First-principles data

In2Al2GaP4As (Imm2) | hybrid DFT (HSE06) (remark: doubtful: it includes the strain energy of another functional's geometry) | enthalpy of formation -0.51 eV atom⁻¹
Au5Ta (C2/m, No. 12), (001) plane strained biaxially by -1.5% | DFT (r2SCAN) | lattice constant a 12.12 Å | b lattice parameter 2.832 Å | c 6.350 Å | density ρ 18.40 g/cm³ | average nearest-neighbor distance 2.820 Å | distance from tantalum to the closest atom in its first coordination shell 2.809 Å
LiNbO3-type zinc metatitanate, (0001) plane strained biaxially by +1.5% | DFT (r2SCAN) | E_strained − E_unstrained 5.673 meV/atom | average in-plane stress (tensile positive) 5.841 GPa
BaSi6N8O (Imm2, No. 44), under 3 GPa pressure | AM05 | theoretical direct band gap 4.402 eV